| Crystal | Symmetry | Functional | Result |
|---|---|---|---|
| BaLuTe2F | P4/mmm | DFT-PBEsol | C33 143.8 GPa; C44 18.42 GPa; VRH Poisson's ratio 0.261; polycrystalline longitudinal sound velocity 3.745 km s⁻¹; transverse wave speed c_T in a polycrystalline solid 2.131 km s⁻¹; elastic Debye temperature θ_D 227.9 K |
| Al1 N2 Ti3 | P6₃/mmc, hexagonal | HSEsol | C33 379.3 GPa; C44 120.5 GPa; VRH Poisson's ratio 0.258; polycrystalline longitudinal sound velocity 8.813 km s⁻¹; transverse wave speed c_T in a polycrystalline solid 5.031 km s⁻¹; elastic Debye temperature θ_D 738.5 K |
| TiZnAl | P63/mmc | hybrid DFT (HSE06) | C33 219.2 GPa; C44 95.74 GPa; VRH Poisson's ratio 0.198; polycrystalline longitudinal sound velocity 6.823 km s⁻¹; transverse wave speed c_T in a polycrystalline solid 4.186 km s⁻¹; elastic Debye temperature θ_D 552.8 K |
| Ba2 K1 P2 Rb1 | P4̄m2, tetragonal | hybrid DFT (HSE06) | C33 48.76 GPa; C44 8.30 GPa; VRH Poisson's ratio 0.302; polycrystalline longitudinal sound velocity 3.472 km s⁻¹; transverse wave speed c_T in a polycrystalline solid 1.850 km s⁻¹; elastic Debye temperature θ_D 182.8 K |
| Se2 Sn1 Ta1 | P6₃/mmc, hexagonal | DFT (r2SCAN) | C33 167.1 GPa; C44 9.85 GPa; VRH Poisson's ratio 0.312 |
| Bi2 Hf2 Ni1 Ru1 | I4̄2d, tetragonal | hybrid DFT (HSE06) | C33 228.2 GPa; C44 62.27 GPa; VRH Poisson's ratio 0.290; polycrystalline longitudinal sound velocity 4.206 km s⁻¹; transverse wave speed c_T in a polycrystalline solid 2.288 km s⁻¹; elastic Debye temperature θ_D 276.9 K |
| Ba1 O6 Ta4 | P4/mmm, tetragonal | DFT (r2SCAN) | C33 339.3 GPa; C44 113.3 GPa; VRH Poisson's ratio 0.245; polycrystalline longitudinal sound velocity 6.016 km s⁻¹; transverse wave speed c_T in a polycrystalline solid 3.498 km s⁻¹; elastic Debye temperature θ_D 490.6 K |
| ordered NbW₀.₂Mo₀.₈ | P4/mmm, tetragonal | DFT (r2SCAN) | C33 393.5 GPa; C44 57.28 GPa; VRH Poisson's ratio 0.346; polycrystalline longitudinal sound velocity 5.700 km s⁻¹; transverse wave speed c_T in a polycrystalline solid 2.768 km s⁻¹; elastic Debye temperature θ_D 362.3 K |
| Cu1 Ta2 W2 | I4/mmm, tetragonal | DFT-PBEsol | C33 306.3 GPa; C44 99.73 GPa; VRH Poisson's ratio 0.342; polycrystalline longitudinal sound velocity 4.630 km s⁻¹; transverse wave speed c_T in a polycrystalline solid 2.267 km s⁻¹; elastic Debye temperature θ_D 303.0 K |
| Al7 Ca1 Ir2 | I4/mmm, tetragonal | DFT (r2SCAN) | C33 151.8 GPa; C44 59.98 GPa; VRH Poisson's ratio 0.272; polycrystalline longitudinal sound velocity 5.471 km s⁻¹; transverse wave speed c_T in a polycrystalline solid 3.063 km s⁻¹; elastic Debye temperature θ_D 388.5 K |
| Nb2Co5NiAl4 | I4/mmm | DFT (r2SCAN) | C33 334.2 GPa; C44 137.6 GPa; VRH Poisson's ratio 0.264; polycrystalline longitudinal sound velocity 6.962 km s⁻¹; transverse wave speed c_T in a polycrystalline solid 3.945 km s⁻¹; elastic Debye temperature θ_D 567.5 K |
| Au1 Ga1 Ge1 Se4 | I4̄, tetragonal | DFT (r2SCAN) | C33 62.58 GPa; C44 26.30 GPa; VRH Poisson's ratio 0.278; polycrystalline longitudinal sound velocity 3.324 km s⁻¹; transverse wave speed c_T in a polycrystalline solid 1.844 km s⁻¹; elastic Debye temperature θ_D 209.1 K |